Computed values

Hf3WGe3Si5 in P2, no. 3; DFT (PBEsol) (remark: doubtful: it includes the strain energy of another functional's geometry); heat of formation: -0.5 eV per atom
MoSeTe in P-6m2, no. 187, -1.5% (0001) biaxial strain; GLLB-SC; theoretical min. direct gap: 0.848 eV
HfSnS4 in P2/m, no. 10, +3% (100) biaxial strain; PBE+D3(BJ); strain energy per atom: 16.03 meV/atom; average of the two in-plane principal stresses (tension taken as positive): 3.856 GPa
GaAl11 in Amm2, +1.12% shear strain between [010] and [001]; DFT (PBEsol); electronic density of states near the Fermi level (within about 0.4 eV): 0.387 states/eV per atom; strain energy per atom: 0.076 meV/atom; shear stress: 0.230 GPa